First-principles data

When the reaction BCl3(g) → BCl2* + Cl* (dissociative adsorption) at the two atoms of one dimer (bare Ge and bare Ge) on Ge(001)-(2×1):H surface, apart from the reacting sites (surface supercell of 2.56 nm²) is calculated with r2SCAN+rVV10, the new B-Ge bond length in the product is 2.05 Å and the new Cl-Ge bond length in the product is 2.19 Å.

We ran harmonic transition-state theory on RPBE//rev-vdW-DF2 on the reaction Al(acac)(CH3)2* → Al(acac)(CH3)* + CH3* on Al/Ru-terminated RuAl(110) (acac: acetylacetonate) and found that its log₁₀ of the forward rate constant kf (s⁻¹) at 200 °C is 12.1, its log₁₀ of the forward rate constant kf (s⁻¹) at 300 °C is 12.2, its log₁₀ of the forward rate constant kf (s⁻¹) at 400 °C is 12.2, its log10 of the site-normalized backward rate constant in s⁻¹ at unit coverages, 300 °C is 11.9 and its log10 of the fraction of gas-phase collisions with the surface that lead to reaction at 300 °C is -9.0.

When AlSb (F-43m) with Sn on 3.12% of the Al sites (5.4×10²⁰ cm⁻³) (periodic array of neutral dopants, at the undoped r2SCAN+rVV10 lattice, no spin-orbit coupling) is calculated with LAK on r2SCAN geometries (remark: not checked against measurements; its carriers are neither clearly free nor bound; the conduction band edge is ill-defined), the doping-induced shift of the lowest level of the split conduction band edge (minority spin) is -0.121 eV, the spectral weight of the lowest level of the split conduction band edge (minority spin) is 49 %, the shift of the second-lowest minority-spin CBM-derived level upon doping is 0.055 eV and the spectral weight of the second-lowest CBM-derived level (minority spin) is 47 %.

We ran r2SCAN on Mn substituting for Sc at the Σ11 (113)[1-10] symmetric tilt grain boundary in L12 Al3Sc (substituting on the most open Sc site, one solute atom per 1.11 nm²) (remark: not checked against measurements) and found that its segregation energy E_seg (zero: solute substituting in bulk Al3Sc, negative: bound) is 0.20 eV.

When the band of the rock of CH3 bonded to C (mixed with the wag of CH2 bonded to C and Mo; the lower in wavenumber of 2 such; one mode per cell) at the reacting site after the step O-MoCl4* + BEt3 → O-MoEtCl3* + BEt2Cl (earlier: MoCl5 binds at O-H and loses Cl as HCl) on (101) surface of α-cristobalite SiO2 with 4.9 Q³ silanols/nm² (simulation cell of 1.6 nm²) is calculated with rev-vdW-DF2 (remark: such values missed their lab check in r2SCAN+rVV10; the product may have lower forms), the harmonic frequency ω is 874 1/cm.

We ran r2SCAN+rVV10 on a 4-atom Sn cluster on Mo(110), with half a layer of O in threefold hollows (2×1) (lowest heaped or upright form) and found that its smallest Sn-Sn separation within the cluster is 2.86 Å, its shortest distance to a surface O atom is 2.18 Å, its net atomic charge summed over the cluster, Bader method is 1.02 e, its net spin magnetization of the cluster by Hirshfeld partitioning is 0.0 μB and its cluster–substrate binding energy excluding the relaxation of the detached cluster (positive = bound) is 5.88 eV.

When an ordered monolayer of the thiol C18H38S (R-SH → RS* + ½ H2, R = octadecyl) on pristine tetragonal W2N (001), isostructural with β-Mo2N is calculated with BEEF-vdW on rev-vdW-DF2 geometries (remark: this kind of calculation missed its lab check), the grafting density that minimizes the energy per molecule (candidates 3.64 and 5.46) is 3.64 molecules/nm².

When the reaction O-SnMe(NMe2)2* + H2O → O-SnMe(NMe2)(OH)* + HNMe2 (co-reactant's ligand exchange; following O-H* + SnMe(NMe2)3 → O-SnMe(NMe2)2* + HNMe2; the grafted Sn is bonded to one O and one OH of the surface) on hydroxylated β-Ga2O3(010), with 5.8 terminal OH and 5.8 bridging OH per nm² (1.37 nm² cell) is calculated with transition-state theory on ωB97M-V//r2SCAN+rVV10 (remark: r2SCAN+rVV10 missed its lab check on barriers; a higher saddle may lie on the way; the barrier may be largely the molecule's release from another site), the log10 k (s⁻¹) for barrier crossing from the adsorbed state, 300 °C is 5.0 and the log10 k (s⁻¹) for barrier crossing from the adsorbed state, 400 °C is 6.1.

When nitrogen on the oxygen site (N_O) in rhombohedral YOF (using elemental reference phases for the atomic chemical potentials) is calculated with rev-vdW-DF2 with HSE06 band edges (remark: not checked against measurements), the formation energy with the Fermi level at midgap is 4.93 eV and the preferred defect charge q with the electron chemical potential at mid-gap is -1 e.

We ran optB88-vdW//rev-vdW-DF2 on adsorbed cyclo[C(CH3)(SiH2)CHCHCHCH] → adsorbed methylcyclopentadienyl + adsorbed SiH2 on ZrSi2(021), Si-terminated, axes c < a < b (remark: not checked against measurements) and found that its ΔEr (each adsorbed species calculated separately) is -0.42 eV.

When a gallium dangling bond bonded to three N with Mg substituted for the gallium atom, near the interface of SiO2 on the polar faces of Al0.25Ga0.75N (0.6 Å deep in Al0.25Ga0.75N, measured from interface 1, its cation face (0001) adjoining SiO2) is calculated with r2SCAN (remark: one site in one model; not checked against measurements), the passivation reaction energy (negative if exothermic) exchanging atoms with hcp Mg and α-Ga (Fermi level at mid-gap of Al0.25Ga0.75N) is -1.09 eV.

When H interstitial in amorphous In-Mg-O (In:Mg = 5:1) (145-atom supercell, sample 5) is calculated with HSE06 (remark: a learned potential made the glass; the activation energy is too high, to judge by measurements on In-Ga-Zn oxides), the long-range migration enthalpy Em from the ground-state site, q = +1 is 0.99 eV.